Relaxed structures from a DFT study of a neutral Cd atom on Ga's site in clean GaSb(110)

They can include metastable forms and reference structures, such as a clean host or a free molecule. Learned potentials proposed many of the starting structures, and made any amorphous part.

A slab (CdGa53H12Sb54, net moment 0.9 μB), relaxed in r2SCAN+rVV10 with the first 24 atoms held:
120
Lattice="12.9505 0 0 0 12.2098 0 0 0 32.5" pbc="T T F"
H 2.158 3.586 6
H 6.475 3.586 6
H 10.792 3.586 6
H 2.158 9.691 6
H 6.475 9.691 6
H 10.792 9.691 6
H 0 0.906 6.122
H 4.317 0.906 6.122
H 8.634 0.906 6.122
H 0 7.011 6.122
H 4.317 7.011 6.122
H 8.634 7.011 6.122
Ga 0 0 7.404
Ga 4.317 0 7.404
Ga 8.634 0 7.404
Sb 2.158 4.579 7.404
Sb 6.475 4.579 7.404
Sb 10.792 4.579 7.404
Ga 0 6.105 7.404
Ga 4.317 6.105 7.404
Ga 8.634 6.105 7.404
Sb 2.158 10.684 7.404
Sb 6.475 10.684 7.404
Sb 10.792 10.684 7.404
Ga 2.158 2.968 9.51
Ga 6.475 2.968 9.51
Ga 10.792 2.967 9.509
Ga 2.159 9.071 9.508
Ga 6.475 9.071 9.508
Ga 10.792 9.071 9.508
Sb 0 1.442 9.582
Sb 4.317 1.441 9.583
Sb 8.633 1.442 9.582
Sb 0.001 7.546 9.583
Sb 4.317 7.546 9.582
Sb 8.633 7.546 9.583
Sb 2.159 4.487 11.686
Sb 6.475 4.487 11.685
Sb 10.792 4.488 11.682
Ga 0.001 6.014 11.726
Ga 4.317 6.014 11.724
Ga 8.633 6.014 11.726
Sb 2.159 10.592 11.681
Sb 6.475 10.592 11.681
Sb 10.792 10.591 11.681
Ga 0 12.118 11.721
Ga 4.317 12.12 11.726
Ga 8.634 12.118 11.721
Sb 0 1.44 13.862
Sb 4.317 1.439 13.87
Sb 8.634 1.44 13.862
Ga 2.159 2.968 13.86
Ga 6.475 2.968 13.86
Ga 10.792 2.97 13.853
Sb 0.001 7.545 13.869
Sb 4.317 7.543 13.867
Sb 8.633 7.545 13.869
Ga 2.16 9.074 13.854
Ga 6.474 9.074 13.854
Ga 10.792 9.073 13.854
Sb 2.16 4.486 16.029
Sb 6.474 4.486 16.028
Sb 10.792 4.495 16.017
Ga 0.005 6.019 16.025
Ga 4.317 6.018 16.023
Ga 8.629 6.019 16.024
Sb 2.159 10.596 16.018
Sb 6.475 10.596 16.018
Sb 10.792 10.596 16.018
Ga 0 12.126 16.016
Ga 4.317 12.126 16.029
Ga 8.633 12.126 16.016
Sb -0.001 1.453 18.155
Sb 4.317 1.451 18.173
Sb 8.635 1.453 18.155
Ga 2.16 2.986 18.223
Ga 6.474 2.986 18.223
Ga 10.792 2.985 18.198
Sb 0.005 7.549 18.169
Sb 4.317 7.546 18.166
Sb 8.628 7.549 18.169
Ga 2.164 9.082 18.198
Ga 6.469 9.082 18.198
Ga 10.792 9.068 18.187
Ga 0.008 6.028 20.33
Ga 8.626 6.028 20.33
Ga 4.317 12.145 20.337
Ga 8.649 12.119 20.294
Ga 12.935 12.119 20.293
Sb 2.17 4.5 20.394
Sb 6.464 4.5 20.394
Sb 10.792 4.496 20.367
Ga 4.317 6.07 20.36
Sb 2.156 10.604 20.359
Sb 6.478 10.604 20.359
Sb 10.792 10.566 20.359
Sb 8.636 1.466 22.425
Sb 12.947 1.465 22.424
Sb 4.316 1.511 22.473
Sb 0.02 7.567 22.488
Sb 4.317 7.589 22.502
Sb 8.615 7.567 22.487
Ga 2.132 3.038 22.649
Ga 6.5 3.038 22.649
Ga 10.792 3.009 22.591
Ga 2.178 9.127 22.585
Ga 6.456 9.127 22.585
Ga 10.793 9.091 22.597
Ga 4.317 11.71 24.145
Ga 8.637 11.697 24.133
Ga 12.948 11.697 24.133
Ga 8.637 5.541 24.167
Ga 12.946 5.541 24.169
Cd 4.312 5.535 24.353
Sb 10.792 4.283 24.925
Sb 2.157 10.428 24.916
Sb 6.477 10.428 24.916
Sb 10.792 10.413 24.915
Sb 2.006 4.163 25.024
Sb 6.624 4.167 25.022

A slab (CdGa53H12Sb54, net moment 0.3 μB), relaxed in r2SCAN+rVV10 with the first 24 atoms held:
120
Lattice="12.9505 0 0 0 12.2098 0 0 0 32.5" pbc="T T F"
H 2.158 3.586 6
H 6.475 3.586 6
H 10.792 3.586 6
H 2.158 9.691 6
H 6.475 9.691 6
H 10.792 9.691 6
H 0 0.906 6.122
H 4.317 0.906 6.122
H 8.634 0.906 6.122
H 0 7.011 6.122
H 4.317 7.011 6.122
H 8.634 7.011 6.122
Ga 0 0 7.404
Ga 4.317 0 7.404
Ga 8.634 0 7.404
Sb 2.158 4.579 7.404
Sb 6.475 4.579 7.404
Sb 10.792 4.579 7.404
Ga 0 6.105 7.404
Ga 4.317 6.105 7.404
Ga 8.634 6.105 7.404
Sb 2.158 10.684 7.404
Sb 6.475 10.684 7.404
Sb 10.792 10.684 7.404
Ga 2.159 2.966 9.508
Ga 6.475 2.967 9.509
Ga 10.793 2.967 9.509
Ga 2.159 9.073 9.509
Ga 6.476 9.072 9.509
Ga 10.792 9.072 9.508
Sb 0 1.44 9.585
Sb 4.317 1.44 9.585
Sb 8.634 1.441 9.583
Sb 0 7.547 9.581
Sb 4.317 7.547 9.581
Sb 8.634 7.546 9.583
Sb 2.159 4.486 11.681
Sb 6.475 4.488 11.682
Sb 10.793 4.487 11.682
Ga 0.001 6.015 11.722
Ga 4.317 6.015 11.723
Ga 8.635 6.015 11.725
Sb 2.159 10.593 11.682
Sb 6.476 10.592 11.682
Sb 10.792 10.592 11.682
Ga 0.001 12.12 11.73
Ga 4.318 12.12 11.73
Ga 8.635 12.12 11.726
Sb 0.002 1.439 13.874
Sb 4.317 1.439 13.874
Sb 8.634 1.445 13.866
Ga 2.16 2.97 13.856
Ga 6.475 2.971 13.855
Ga 10.796 2.971 13.855
Sb 0.001 7.545 13.863
Sb 4.318 7.544 13.864
Sb 8.635 7.544 13.869
Ga 2.16 9.075 13.855
Ga 6.477 9.075 13.855
Ga 10.794 9.075 13.855
Sb 2.161 4.486 16.021
Sb 6.476 4.487 16.023
Sb 10.795 4.487 16.022
Ga 0.005 6.018 16.018
Ga 4.318 6.018 16.02
Ga 8.636 6.016 16.023
Sb 2.16 10.599 16.017
Sb 6.479 10.602 16.016
Sb 10.792 10.603 16.015
Ga 0.005 12.131 16.039
Ga 4.318 12.13 16.039
Ga 8.636 12.133 16.023
Sb 4.326 7.564 18.149
Sb 12.946 7.566 18.146
Sb 0.011 1.449 18.185
Sb 4.312 1.449 18.187
Sb 8.637 1.444 18.171
Ga 2.163 3.002 18.229
Ga 6.475 2.973 18.206
Ga 10.8 2.973 18.205
Sb 8.636 7.545 18.166
Ga 2.162 9.087 18.198
Ga 6.486 9.086 18.192
Ga 10.789 9.087 18.191
Ga 0.017 6.024 20.284
Ga 4.312 6.022 20.288
Ga 8.64 6.001 20.313
Ga 8.64 12.119 20.324
Sb 2.162 4.508 20.382
Sb 6.471 4.476 20.376
Sb 10.806 4.476 20.375
Sb 2.164 10.603 20.362
Sb 6.474 10.59 20.362
Sb 10.803 10.59 20.362
Ga 0.007 12.148 20.362
Ga 4.324 12.149 20.364
Sb 0.011 7.558 22.439
Sb 4.321 7.559 22.44
Sb 0.005 1.464 22.513
Sb 4.325 1.464 22.517
Sb 8.641 1.457 22.469
Sb 8.642 7.56 22.45
Ga 6.482 2.974 22.603
Ga 10.801 2.975 22.602
Ga 2.167 9.105 22.574
Ga 6.48 9.098 22.584
Ga 10.805 9.099 22.584
Cd 2.166 3.205 22.906
Ga 8.646 5.561 24.15
Ga 4.364 11.642 24.146
Ga 12.932 11.644 24.145
Ga 8.645 11.654 24.153
Ga 0.049 5.657 24.259
Ga 4.292 5.657 24.259
Sb 6.47 4.306 24.911
Sb 10.819 4.306 24.911
Sb 6.504 10.347 24.938
Sb 2.171 10.387 24.902
Sb 10.787 10.351 24.936
Sb 2.169 4.622 25.342

A slab (CdGa53H12Sb54), relaxed in r2SCAN+rVV10 with the first 24 atoms held:
120
Lattice="12.9505 0 0 0 12.2098 0 0 0 32.5" pbc="T T F"
H 2.158 3.586 6
H 6.475 3.586 6
H 10.792 3.586 6
H 2.158 9.691 6
H 6.475 9.691 6
H 10.792 9.691 6
H 0 0.906 6.122
H 4.317 0.906 6.122
H 8.634 0.906 6.122
H 0 7.011 6.122
H 4.317 7.011 6.122
H 8.634 7.011 6.122
Ga 0 0 7.404
Ga 4.317 0 7.404
Ga 8.634 0 7.404
Sb 2.158 4.579 7.404
Sb 6.475 4.579 7.404
Sb 10.792 4.579 7.404
Ga 0 6.105 7.404
Ga 4.317 6.105 7.404
Ga 8.634 6.105 7.404
Sb 2.158 10.684 7.404
Sb 6.475 10.684 7.404
Sb 10.792 10.684 7.404
Ga 2.159 2.966 9.509
Ga 6.476 2.966 9.51
Ga 10.793 2.968 9.51
Ga 2.159 9.074 9.51
Ga 6.476 9.074 9.51
Ga 10.793 9.073 9.51
Sb 0 1.441 9.582
Sb 4.317 1.44 9.584
Sb 8.635 1.441 9.582
Sb 0.001 7.547 9.583
Sb 4.317 7.549 9.577
Sb 8.633 7.547 9.583
Sb 2.161 4.484 11.683
Sb 6.475 4.485 11.684
Sb 10.793 4.494 11.68
Ga 0.007 6.015 11.726
Ga 4.319 6.015 11.714
Ga 8.631 6.016 11.726
Sb 2.159 10.593 11.685
Sb 6.477 10.593 11.686
Sb 10.793 10.59 11.685
Ga 0.001 12.121 11.725
Ga 4.319 12.121 11.73
Ga 8.636 12.121 11.726
Ga 10.796 9.058 13.849
Sb 4.319 1.443 13.873
Sb 8.639 1.449 13.865
Sb 12.948 1.45 13.862
Ga 2.164 2.977 13.866
Ga 6.477 2.978 13.868
Ga 10.795 2.981 13.854
Sb 0.008 7.539 13.873
Sb 4.319 7.542 13.853
Sb 8.631 7.539 13.873
Ga 2.165 9.076 13.861
Ga 6.477 9.075 13.861
Sb 2.171 4.492 16.035
Sb 6.47 4.492 16.038
Sb 10.796 4.495 16.025
Ga 0.013 6.018 16.035
Ga 4.323 6.049 16.028
Ga 8.632 6.018 16.035
Sb 2.151 10.615 16.014
Sb 6.488 10.612 16.017
Sb 10.796 10.572 16.014
Ga 4.323 12.131 16.033
Ga 8.658 12.119 16.007
Ga 12.937 12.121 16.004
Sb 4.319 7.597 18.135
Sb 8.656 1.426 18.153
Sb 12.942 1.426 18.152
Sb 4.325 1.454 18.176
Ga 2.144 2.96 18.211
Ga 6.511 2.962 18.215
Ga 10.802 2.98 18.206
Sb 0.02 7.553 18.178
Sb 8.626 7.552 18.18
Ga 2.176 9.102 18.191
Ga 6.474 9.098 18.195
Ga 10.801 9.063 18.203
Ga 0.021 6.012 20.329
Ga 8.637 6.011 20.33
Ga 0.014 12.121 20.316
Ga 4.33 12.135 20.331
Ga 8.648 12.121 20.317
Sb 2.104 4.432 20.376
Sb 6.545 4.431 20.381
Sb 10.801 4.509 20.366
Cd 4.33 6.057 20.416
Sb 2.172 10.591 20.389
Sb 6.483 10.591 20.39
Sb 10.803 10.582 20.37
Sb 8.676 1.444 22.477
Sb 12.944 1.449 22.473
Sb 4.335 1.496 22.468
Sb 0.031 7.59 22.475
Sb 8.632 7.589 22.475
Ga 2.142 2.997 22.596
Ga 6.535 2.992 22.596
Ga 10.81 3.019 22.578
Sb 4.33 7.696 22.635
Ga 10.809 9.109 22.602
Ga 2.161 9.181 22.676
Ga 6.506 9.179 22.676
Ga 0.024 5.585 24.158
Ga 4.338 5.635 24.189
Ga 8.647 5.584 24.158
Ga 4.338 11.74 24.196
Ga 8.686 11.7 24.207
Ga 12.943 11.706 24.205
Sb 2.181 4.305 24.915
Sb 6.489 4.302 24.916
Sb 10.81 4.302 24.915
Sb 10.814 10.367 24.957
Sb 2.162 10.49 25.003
Sb 6.511 10.488 25.003

A slab (CdGa53H12Sb54), relaxed in r2SCAN+rVV10 with the first 24 atoms held:
120
Lattice="12.9505 0 0 0 12.2098 0 0 0 32.5" pbc="T T F"
H 2.158 3.586 6
H 6.475 3.586 6
H 10.792 3.586 6
H 2.158 9.691 6
H 6.475 9.691 6
H 10.792 9.691 6
H 0 0.906 6.122
H 4.317 0.906 6.122
H 8.634 0.906 6.122
H 0 7.011 6.122
H 4.317 7.011 6.122
H 8.634 7.011 6.122
Ga 0 0 7.404
Ga 4.317 0 7.404
Ga 8.634 0 7.404
Sb 2.158 4.579 7.404
Sb 6.475 4.579 7.404
Sb 10.792 4.579 7.404
Ga 0 6.105 7.404
Ga 4.317 6.105 7.404
Ga 8.634 6.105 7.404
Sb 2.158 10.684 7.404
Sb 6.475 10.684 7.404
Sb 10.792 10.684 7.404
Ga 2.159 2.963 9.495
Ga 6.471 2.967 9.509
Ga 10.798 2.967 9.509
Ga 2.16 9.074 9.513
Ga 6.478 9.074 9.51
Ga 10.791 9.073 9.509
Sb 0.001 1.437 9.585
Sb 4.316 1.437 9.585
Sb 8.633 1.447 9.58
Sb -0.001 7.547 9.584
Sb 4.319 7.547 9.584
Sb 8.634 7.543 9.586
Sb 2.16 4.485 11.655
Sb 6.471 4.479 11.686
Sb 10.798 4.479 11.686
Ga 0.004 6.016 11.728
Ga 4.318 6.016 11.728
Ga 8.636 5.997 11.719
Sb 2.159 10.595 11.687
Sb 6.481 10.6 11.68
Sb 10.787 10.6 11.678
Ga 0.001 12.125 11.738
Ga 4.319 12.126 11.739
Ga 8.636 12.133 11.726
Ga 2.163 2.994 13.836
Ga 6.501 9.066 13.838
Ga 10.773 9.069 13.837
Sb 0.01 1.438 13.884
Sb 4.311 1.438 13.886
Sb 8.636 1.439 13.879
Ga 6.473 2.965 13.866
Ga 10.802 2.966 13.866
Sb 8.636 7.515 13.865
Sb 4.331 7.562 13.861
Sb 12.939 7.565 13.858
Ga 2.163 9.079 13.863
Sb 2.158 4.538 15.948
Sb 6.467 4.484 16.034
Sb 10.807 4.486 16.034
Ga 0.011 6.037 16.005
Ga 4.317 6.032 16.009
Ga 8.639 6.001 16.035
Sb 2.164 10.6 16.028
Sb 6.496 10.562 16.011
Sb 10.78 10.563 16.012
Ga 4.354 12.1 16.036
Ga 8.641 12.117 16.035
Ga 12.929 12.1 16.034
Sb 4.385 1.381 18.174
Sb 8.64 1.445 18.175
Sb 12.892 1.381 18.172
Ga 6.482 2.948 18.207
Ga 10.802 2.949 18.206
Cd 2.168 2.991 18.228
Sb 0.013 7.54 18.182
Sb 4.317 7.541 18.182
Sb 8.64 7.543 18.179
Ga 2.167 9.082 18.205
Ga 6.48 9.071 18.212
Ga 10.807 9.071 18.212
Ga 8.646 6.015 20.334
Ga 4.354 12.113 20.332
Ga 8.647 12.122 20.325
Ga 12.946 12.116 20.333
Sb 6.471 4.495 20.365
Sb 10.816 4.495 20.366
Ga 0.021 6.056 20.376
Ga 4.32 6.055 20.376
Sb 2.171 10.596 20.378
Sb 6.499 10.566 20.403
Sb 10.792 10.569 20.401
Sb 2.167 4.552 20.477
Sb 0.029 1.498 22.468
Sb 4.314 1.497 22.467
Sb 8.646 1.489 22.461
Sb 4.346 7.606 22.522
Sb 8.648 7.556 22.504
Sb 12.948 7.607 22.522
Ga 6.483 3.023 22.589
Ga 10.813 3.023 22.588
Ga 2.173 9.134 22.613
Ga 6.515 9.124 22.645
Ga 10.784 9.127 22.645
Ga 2.174 3.079 22.668
Ga 0.025 5.595 24.206
Ga 4.327 5.595 24.206
Ga 8.652 5.556 24.191
Ga 0.014 11.717 24.165
Ga 4.335 11.717 24.164
Ga 8.649 11.728 24.179
Sb 6.483 4.283 24.944
Sb 10.818 4.282 24.944
Sb 2.174 10.44 24.943
Sb 2.175 4.33 25.034
Sb 6.496 10.449 24.96
Sb 10.801 10.45 24.96

A slab (CdGa53H12Sb54), relaxed in r2SCAN+rVV10 with the first 24 atoms held:
120
Lattice="12.9505 0 0 0 12.2098 0 0 0 32.5" pbc="T T F"
H 2.158 3.586 6
H 6.475 3.586 6
H 10.792 3.586 6
H 2.158 9.691 6
H 6.475 9.691 6
H 10.792 9.691 6
H 0 0.906 6.122
H 4.317 0.906 6.122
H 8.634 0.906 6.122
H 0 7.011 6.122
H 4.317 7.011 6.122
H 8.634 7.011 6.122
Ga 0 0 7.404
Ga 4.317 0 7.404
Ga 8.634 0 7.404
Sb 2.158 4.579 7.404
Sb 6.475 4.579 7.404
Sb 10.792 4.579 7.404
Ga 0 6.105 7.404
Ga 4.317 6.105 7.404
Ga 8.634 6.105 7.404
Sb 2.158 10.684 7.404
Sb 6.475 10.684 7.404
Sb 10.792 10.684 7.404
Ga 2.16 2.982 9.5
Ga 6.47 2.965 9.514
Ga 10.799 2.965 9.514
Ga 2.16 9.076 9.515
Ga 6.494 9.067 9.499
Ga 10.775 9.068 9.499
Sb 0.005 1.435 9.592
Sb 4.312 1.434 9.593
Sb 8.634 1.439 9.588
Sb 8.634 7.525 9.588
Sb 4.331 7.563 9.574
Sb 12.936 7.565 9.573
Sb 2.157 4.536 11.61
Sb 6.463 4.479 11.696
Sb 10.806 4.48 11.695
Ga 0.009 6.032 11.704
Ga 4.313 6.03 11.707
Ga 8.636 5.992 11.735
Sb 2.161 10.597 11.69
Sb 6.493 10.565 11.678
Sb 10.778 10.565 11.679
Ga 4.348 12.1 11.735
Ga 8.637 12.118 11.736
Ga 12.928 12.1 11.734
Sb 4.379 1.376 13.879
Sb 8.635 1.441 13.88
Sb 12.889 1.376 13.878
Ga 6.476 2.942 13.863
Ga 10.798 2.944 13.863
Cd 2.162 2.989 13.875
Sb 0.009 7.532 13.88
Sb 4.313 7.532 13.882
Sb 8.636 7.53 13.88
Ga 2.163 9.076 13.86
Ga 6.477 9.062 13.865
Ga 10.801 9.062 13.865
Sb 6.465 4.49 16.024
Sb 10.81 4.491 16.024
Ga 8.64 6.004 16.036
Sb 2.165 10.601 16.029
Sb 10.784 10.57 16.049
Ga 4.352 12.107 16.032
Ga 8.642 12.121 16.032
Ga 12.935 12.108 16.034
Sb 2.162 4.549 16.128
Ga 0.013 6.044 16.071
Ga 4.317 6.044 16.073
Sb 6.496 10.568 16.051
Sb 0.016 1.455 18.175
Sb 4.315 1.454 18.174
Sb 8.64 1.454 18.179
Ga 6.477 2.98 18.203
Ga 10.806 2.981 18.203
Sb 8.641 7.534 18.194
Sb 4.338 7.581 18.207
Sb 12.942 7.582 18.207
Ga 2.166 9.095 18.209
Ga 6.505 9.086 18.239
Ga 10.78 9.088 18.24
Ga 2.167 3.012 18.251
Ga 0.012 6.036 20.346
Ga 4.324 6.036 20.347
Ga 8.644 6.018 20.348
Ga 0.011 12.151 20.335
Ga 4.325 12.15 20.334
Ga 8.643 12.157 20.345
Sb 2.167 4.495 20.436
Sb 6.479 4.491 20.384
Sb 10.806 4.49 20.385
Sb 2.167 10.61 20.384
Sb 6.489 10.616 20.397
Sb 10.795 10.618 20.398
Sb 0.013 1.486 22.499
Sb 4.323 1.486 22.499
Sb 8.643 1.494 22.499
Sb 0.008 7.593 22.499
Sb 4.328 7.592 22.499
Sb 8.643 7.59 22.491
Ga 6.48 3.03 22.615
Ga 10.807 3.029 22.615
Ga 2.169 9.135 22.608
Ga 6.487 9.136 22.616
Ga 10.8 9.136 22.616
Ga 2.168 3.035 22.658
Ga 0.014 5.602 24.198
Ga 4.326 5.601 24.199
Ga 8.645 5.597 24.185
Ga 0.01 11.696 24.186
Ga 4.33 11.696 24.186
Ga 8.645 11.703 24.187
Sb 2.169 4.328 24.996
Sb 6.486 4.314 24.957
Sb 10.803 4.314 24.957
Sb 2.169 10.413 24.954
Sb 6.489 10.417 24.96
Sb 10.8 10.417 24.961
